DFT results

r2SCAN+rVV10 run on bare Al2O3(0001) (α phase), reaction CCTBA → CO* + C11H10Co2O5* (dissociative adsorption), A = 1.37 nm² per surface cell finished: ΔE_ZPE of the TS with respect to the separated reactants = -0.06 eV, zero-point energy correction to the reaction energy from the separated reactants to the product = -0.05 eV
r2SCAN+rVV10 run on amorphous phase of SiO2, reaction Si-O + HBr → Si-Br + H-O of one molecule with one Si-O bond, attack at the Si of one SiO4 unit, 1.62 Å bond taken as typical, leaving O shared by 2 Si with a bridging angle of 128° (remark: a learned potential made the glass; rough, as the saddle's unstable mode wasn't resolved) finished: zero-point energy (ZPE) contribution to the transition state energy, referenced to the isolated molecule and the empty glass = 0.09 eV
r2SCAN+rVV10 run on amorphous HfAl2O5, reaction Hf-O + H2O → Hf-OH + H-O of one molecule with one Hf-O bond, at one 2 Å bond picked as typical, with the attacked Hf bonded to 7 O, and the leaving O to 1 Al and 2 Hf at angles of 103° and 121° to the bond (remark: a learned potential made the glass; other bonds change too; the attacked bond doesn't fully break) finished: zero-point energy (ZPE) contribution to the transition state energy, referenced to the isolated molecule and the empty glass = 0.11 eV, ΔZPE of reaction (vs. free molecule + bare glass) = 0.14 eV
r2SCAN+rVV10 run on amorphous SiO2 with one OH group to six Si (modelled as Si36O75H6), reaction Si-O + HCl → Si-Cl + H-O of one molecule with one Si-O bond, at one 1.64 Å bond picked as typical, with the attacked Si bonded to 4 O, and the leaving O to 2 Si at an angle of 132° to the bond (remark: the glass is a bond-switching model; the highest of 2 saddles; includes a lasting rearrangement of the glass) finished: zero-point energy (ZPE) contribution to the transition state energy, referenced to the isolated molecule and the empty glass = 0.00 eV